Simulation summary

SrNi(PO4)2 (C2/m, no. 12) was studied in r²SCAN+U, where its n-type DOS effective mass equals 5.4 m0, its effective DOS Nc (T = 300 K) equals 3.1e+20 cm⁻³, its gap to the next-higher conduction band equals 0.43 eV, its mh* equals 4.9 m0, its mh* (DOS) equals 11 m0 and its VB effective density of states at room temperature equals 9.3e+20 cm⁻³. Within DFT-r2SCAN, YBi15Ti12O48 (P1) is found to have an n-type DOS effective mass of 1.7 m0, an effective DOS Nc (T = 300 K) of 5.7e+19 cm⁻³, a gap to the next-higher conduction band of 0.16 eV, a mh* of 4.1 m0, a mh* (DOS) of 3.7 m0 and a VB effective density of states at room temperature of 1.8e+20 cm⁻³. Rb6AuBr3Cl2 (C2/m, no. 12) was studied in r²SCAN+rVV10, where its n-type DOS effective mass equals 1.7 m0, its effective DOS Nc (T = 300 K) equals 5.6e+19 cm⁻³, its gap to the next-higher conduction band equals 0.30 eV, its mh* equals 4.3 m0, its mh* (DOS) equals 7.4 m0 and its VB effective density of states at room temperature equals 5.1e+20 cm⁻³. Within DFT-r2SCAN, Rb2KEuF6 (P21/c, no. 14) is found to have an n-type DOS effective mass of 27 m0, an effective DOS Nc (T = 300 K) of 3.6e+21 cm⁻³, a ΔE to next CB (same spin) of 0.00 eV, an energy distance to the bottom of the conduction band of opposite spin of 3.73 eV, a mh* (DOS) of 33 m0 and a VB effective density of states at room temperature of 4.7e+21 cm⁻³. Within r²SCAN+U, SmBiNi2O6 (R3) is found to have an n-type DOS effective mass of 0.43 m0, an effective DOS Nc (T = 300 K) of 7.1e+18 cm⁻³, a ΔE to next CB (same spin) of 2.97 eV, an energy distance to the bottom of the conduction band of opposite spin of 0.02 eV, a mh* of 6.0 m0 and a mh* (DOS) of 8.7 m0. Within DFT-r2SCAN, NaPrCr2O8 (I-4m2, no. 119) is found to have an n-type DOS effective mass of 1.2 m0, an effective DOS Nc (T = 300 K) of 3.3e+19 cm⁻³, a gap to the next-higher conduction band of 0.41 eV, a mh* of 5.4 m0, a mh* (DOS) of 6.7 m0 and a VB effective density of states at room temperature of 4.3e+20 cm⁻³. PuOF (P4/nmm) was studied in DFT-r2SCAN, where its n-type DOS effective mass equals 11 m0, its effective DOS Nc (T = 300 K) equals 9.3e+20 cm⁻³, its ΔE to next CB (same spin) equals 0.38 eV, its mh* equals 10 m0, its mh* (DOS) equals 20 m0 and its VB effective density of states at room temperature equals 2.3e+21 cm⁻³. Within DFT-r2SCAN, Ag2TcO2F4 (C2/m, no. 12) is found to have an n-type DOS effective mass of 0.86 m0, an effective DOS Nc (T = 300 K) of 2e+19 cm⁻³, a ΔE to next CB (same spin) of 0.44 eV, an energy distance to the bottom of the conduction band of opposite spin of 0.38 eV, a mh* of 1.7 m0 and a mh* (DOS) of 5.3 m0. TlPd2S3 (R-3m, no. 166) was studied in DFT-r2SCAN, where its n-type DOS effective mass equals 1.1 m0, its effective DOS Nc (T = 300 K) equals 2.8e+19 cm⁻³, its gap to the next-higher conduction band equals 0.10 eV, its mh* equals 0.77 m0, its mh* (DOS) equals 1.4 m0 and its VB effective density of states at room temperature equals 4.1e+19 cm⁻³. Sr2ZrVO6 (P-1, no. 2) was studied in r²SCAN+U, where its n-type DOS effective mass equals 2.0 m0, its effective DOS Nc (T = 300 K) equals 7.3e+19 cm⁻³, its ΔE to next CB (same spin) equals 0.11 eV, its mh* equals 8.8 m0, its mh* (DOS) equals 19 m0 and its VB effective density of states at room temperature equals 2.2e+21 cm⁻³. Within DFT-r2SCAN, kononovite (NaMg(SO4)F) is found to have an n-type DOS effective mass of 0.52 m0, an effective DOS Nc (T = 300 K) of 9.3e+18 cm⁻³, a gap to the next-higher conduction band of 2.45 eV, a mh* of 9.4 m0, a mh* (DOS) of 11 m0 and a VB effective density of states at room temperature of 8.7e+20 cm⁻³. BaLa2PtO5 (P4/mbm, no. 127) was studied in DFT-r2SCAN, where its n-type DOS effective mass equals 1.3 m0, its effective DOS Nc (T = 300 K) equals 3.5e+19 cm⁻³, its gap to the next-higher conduction band equals 0.00 eV, its mh* equals 2.5 m0, its mh* (DOS) equals 2.9 m0 and its VB effective density of states at room temperature equals 1.2e+20 cm⁻³. Na4Al3Si3O12Cl (P-43n) was studied in DFT-r2SCAN, where its n-type DOS effective mass equals 0.51 m0, its effective DOS Nc (T = 300 K) equals 9e+18 cm⁻³, its gap to the next-higher conduction band equals 1.80 eV, its mh* equals 12 m0, its mh* (DOS) equals 14 m0 and its VB effective density of states at room temperature equals 1.3e+21 cm⁻³. Within r²SCAN+U, PbMnF6 (Fm-3m) is found to have an n-type DOS effective mass of 18 m0, an effective DOS Nc (T = 300 K) of 1.9e+21 cm⁻³, a ΔE to next CB (same spin) of 0.00 eV, a mh* of 0.56 m0, a mh* (DOS) of 1.4 m0 and a VB effective density of states at room temperature of 4.3e+19 cm⁻³. Within r²SCAN+U, Sr3CaV4O12 (Cm) is found to have an n-type DOS effective mass of 5.3 m0, an effective DOS Nc (T = 300 K) of 3.1e+20 cm⁻³, a ΔE to next CB (same spin) of 0.13 eV, a mh* of 4.7 m0, a mh* (DOS) of 8.9 m0 and a VB effective density of states at room temperature of 6.7e+20 cm⁻³. Within DFT-r2SCAN, Na2Hg2OsO6 (C2/m) is found to have an n-type DOS effective mass of 5.5 m0, an effective DOS Nc (T = 300 K) of 3.2e+20 cm⁻³, a gap to the next-higher conduction band of 0.02 eV, a mh* of 1.7 m0, a mh* (DOS) of 8.0 m0 and a VB effective density of states at room temperature of 5.7e+20 cm⁻³. C24H20Br2O6 (P-1, no. 2) was studied in r²SCAN+rVV10, where its n-type DOS effective mass equals 6.0 m0, its effective DOS Nc (T = 300 K) equals 3.7e+20 cm⁻³, its gap to the next-higher conduction band equals 0.00 eV, its mh* equals 9.5 m0, its mh* (DOS) equals 8.8 m0 and its VB effective density of states at room temperature equals 6.5e+20 cm⁻³. Ag6OsF12 (R-3, no. 148) was studied in DFT-r2SCAN, where its n-type DOS effective mass equals 13 m0, its effective DOS Nc (T = 300 K) equals 1.2e+21 cm⁻³, its ΔE to next CB (same spin) equals 0.53 eV, its mh* equals 27 m0, its mh* (DOS) equals 20 m0 and its VB effective density of states at room temperature equals 2.3e+21 cm⁻³. Within r²SCAN+rVV10, Tl3RhF7 (P1, no. 1) is found to have an n-type DOS effective mass of 8.2 m0, an effective DOS Nc (T = 300 K) of 5.8e+20 cm⁻³, a ΔE to next CB (same spin) of 2.00 eV, a mh* of 2.8 m0, a mh* (DOS) of 3.6 m0 and a VB effective density of states at room temperature of 1.7e+20 cm⁻³. Within r²SCAN+U, Mg30CoCrO32 (P4/mmm) is found to have an n-type DOS effective mass of 9.1 m0, an effective DOS Nc (T = 300 K) of 6.9e+20 cm⁻³, a ΔE to next CB (same spin) of 0.08 eV, an energy distance to the bottom of the conduction band of opposite spin of 0.75 eV, a mh* (DOS) of 23 m0 and a VB effective density of states at room temperature of 2.9e+21 cm⁻³. EuV2PoO8 (I-4m2, no. 119) was studied in DFT-r2SCAN, where its n-type DOS effective mass equals 5.6 m0, its effective DOS Nc (T = 300 K) equals 3.3e+20 cm⁻³, its ΔE to next CB (same spin) equals 0.30 eV, its energy distance to the bottom of the conduction band of opposite spin equals 0.24 eV, its mh* (DOS) equals 27 m0 and its VB effective density of states at room temperature equals 3.5e+21 cm⁻³. NaYTeSe (R3m, no. 160) was studied in r²SCAN+rVV10, where its n-type DOS effective mass equals 1.4 m0, its effective DOS Nc (T = 300 K) equals 4e+19 cm⁻³, its gap to the next-higher conduction band equals 2.08 eV, its mh* equals 0.62 m0, its mh* (DOS) equals 1.3 m0 and its VB effective density of states at room temperature equals 3.9e+19 cm⁻³. Within DFT-r2SCAN, CaZn2IrO6 (C2/c, no. 15) is found to have an n-type DOS effective mass of 3.7 m0, an effective DOS Nc (T = 300 K) of 1.8e+20 cm⁻³, a ΔE to next CB (same spin) of 0.17 eV, a mh* of 2.2 m0, a mh* (DOS) of 2.6 m0 and a VB effective density of states at room temperature of 1e+20 cm⁻³. Cs2ZnPo2 (Ibam, no. 72) was studied in r²SCAN+rVV10, where its n-type DOS effective mass equals 0.19 m0, its effective DOS Nc (T = 300 K) equals 2.1e+18 cm⁻³, its gap to the next-higher conduction band equals 0.95 eV, its mh* equals 1.4 m0, its mh* (DOS) equals 4.3 m0 and its VB effective density of states at room temperature equals 2.2e+20 cm⁻³.